{"formula": "Al1 Au3 O6", "sg": "C2/m", "case": "uniaxial [010] strain of -1%", "xc": "DFT-PBEsol", "remark": "doubtful: two programs disagree under PBEsol", "volume per atom [Å3/atom]": 12.4}